Simulation summary

wurtzite GaN (P63mc), B on Ga's site next to interstitial F, charge 0, spin 1/2, about Cs symmetry, nucleus: Ga with 4 N at 1.94 to 1.96 Å, 2.97 Å from the atom with the most spin, mean of 2 alike by r2SCAN on HSE06 geometries → e²qQ/h for ⁶⁹Ga 6.46 MHz, N↑ − N↓ in the atom's Voronoi cell 0.001 electrons